the NV defect (q = −1) in (−1, −1, 0)%-strained diamond (0.7% C-13) with a single Ge in a side position was studied in our DFT code (PBE, 216 sites) and PyCCE, where its number of nuclear memories per center equals 0.223 and its T$_2$* equals 2.52 µs. Within VASP (HSE06) and PyCCE, the NV⁻ center with two Ge cap atoms in 3C-SiC containing 2.955% ¹³C and 0.5% ²⁹Si under (0, +0.6, 0)% strain is found to have a number of nuclear memories per center of 0.429, a T$_2$* of 2.64 µs and a spin–spin relaxation time T$_2$ (Hahn echo) of 1.38 ms. the NV defect (q = −1) in 3C-SiC with Sn in three back positions, strain components of −2%, −2% and −2%, and isotopic fractions of 3.9% carbon-13 and 0.5% silicon-29 was studied in r2SCAN hyperfine tensors, where its number of nuclear memories per center equals 0.508.